Computed values

[r2SCAN] Hf₂SnP (space group P6₃/mmc): mass density = 10.27 g/cm3, energy above the convex hull of competing phases = 55 meV atom⁻¹, cohesion energy = 5.73 eV atom⁻¹, density of states at the Fermi level = 0.71 per eV per atom